DFT results

[GGA-PBEsol] TaN (P-62m), neutral Ta vacancy (6-fold site), 36-atom cell: electronic density of states near the Fermi level (within about 0.4 eV) = 0.196 states/eV per atom
[GGA-PBEsol] trigonal BNS2Ti4 (P-3m1, trigonal), N-site As (AsN), 1 in 4: electronic density of states near the Fermi level (within about 0.4 eV) = 0.360 states/eV per atom
[GGA-PBE] tetragonal CaCuO2 (P4/mmm, tetragonal), neutral O vacancy (VO), 32-atom cell: electronic density of states near the Fermi level (within about 0.4 eV) = 0.182 states/eV per atom
[GGA-PBE] cubic GePb (F-43m, cubic), Pb-site Al (AlPb), 12.5% Al: electronic density of states near the Fermi level (within about 0.4 eV) = 0.239 states/eV per atom